zinc aluminum telluride (100) (I-4) covered by tetraindium triselenide (010) (Pnnm) / r2SCAN+rVV10 / work of separation per unit area: 0.115 J/m² / shortest interatomic distance across the interface: 3.22 Å / interface dipole Δ: 0.829 eV
Fm-3m TiN(100) on P-421m BaTe3(100) / r2SCAN+rVV10 / shortest interatomic distance across the interface: 2.76 Å / interface dipole Δ: -2.31 eV